gas-phase silylation reaction Pt(CH2CHCH2)2 + SiH4 → Pt(CH2CHCH2)(SiH3) + CH3CHCH2; ωB97X-D3(BJ); entropy of reaction at 298 K and 1 bar: 75.2 J/(mol K); zero-point energy difference (products minus reactants): 3.8 kJ mol⁻¹
the gas-phase abstraction SiF4 + SiH3 → SiF3 + SiH3F; ωB97X-D3(BJ); entropy of reaction at 298 K and 1 bar: 20.7 J/(mol K); zero-point energy difference (products minus reactants): 5.3 kJ mol⁻¹
CuCl + NH3 → CuH(NH2)Cl (gas phase, oxidative addition); ωB97X-D3(BJ) (remark: a species has a lower, rearranged form; a species is a high-lying triplet, not what would really form); entropy of reaction at 298 K and 1 bar: -100.9 J/(mol K); zero-point energy difference (products minus reactants): -13.5 kJ mol⁻¹
gas-phase abstraction Ru(CH2CHCHCH2)(PhEt) + Cl → Ru(cyclo[C(CHCH3)CHCHCHCHCH])(CH2CHCHCH2) + HCl, PhEt: ethylbenzene; ωB97X-D3(BJ); entropy of reaction at 298 K and 1 bar: 27.8 J/(mol K); zero-point energy difference (products minus reactants): -19.1 kJ mol⁻¹
protonolysis reaction Rh(CH2CHCH2)(CO)2(g) + CH3OH(g) → Rh(CH3O)(CO)2(g) + CH3CHCH2(g); ωB97X-D3(BJ); entropy of reaction at 298 K and 1 bar: 36.8 J/(mol K); zero-point energy difference (products minus reactants): -2.5 kJ mol⁻¹
gas-phase reaction Hf(MeCp)2(CH3)2 + cyclo[NHSiH2NHSiH2] → Hf(cyclo[NSiH2NHSiH2])(MeCp)(CH3)2 + MeCpH, second reactant: a molecular model of a silazane ring of two Si; surface modeled: silicon nitride; MeCpH: 1-methylcyclopentadiene; ωB97X-D3(BJ) (remark: a structure keeps a stray imaginary mode); entropy of reaction at 298 K and 1 bar: 52.6 J/(mol K); zero-point energy difference (products minus reactants): -9.5 kJ mol⁻¹
the gas-phase protolysis ScCl3 + HN(CH3)2 → Sc(N(CH3)2)Cl2 + HCl; ωB97X-D3(BJ); entropy of reaction at 298 K and 1 bar: -15.7 J/(mol K); zero-point energy difference (products minus reactants): -13.8 kJ mol⁻¹
gas-phase reaction Si(CH3)2(N(CH3)2)2 + Si(O)(OSiH3)3 → Si(CH2)(CH3)(N(CH3)2)2 + Si(OH)(OSiH3)3, second reactant: a molecular model of a non-bridging oxygen, which is an Si-O radical; surface modeled: silica; ωB97X-D3(BJ); entropy of reaction at 298 K and 1 bar: 2.5 J/(mol K); zero-point energy difference (products minus reactants): -4.4 kJ mol⁻¹